Within r2SCAN+rVV10, BiHgLi6 (No. 166) is found to have a share of sunlight that a flat surface absorbs of 44 %, a plasmonic quality −ε1/ε2 at 555 nm of 0.00, a reflectance at 555 nm of 23 %, a transmittance of daylight through a film 10 nm thick of 59 %, a contrast of the reflectance between polarisations at 555 nm of 9 points and a ratio of the second-greatest to the greatest of the three principal plasma energies of 0.99.

Within r2SCAN+D4, H2O2 (No. 92) is found to have a formation energy of -0.54 eV/atom.